orthorhombic Sn5C (space group #51) / r2SCAN / magnetization M: 0.0 μB per atom
orthorhombic Ru2CaSe5 (space group #59) / r2SCAN / magnetization M: 0.0 μB per atom
monoclinic V4Ti4Sr7NaN16 (space group #8), spin polarization neglected / r2SCAN / cell volume per atom: 14 Å3/atom
monoclinic Ti2Cu2O5 (space group #12) / r2SCAN / magnetization M: 0.0 μB per atom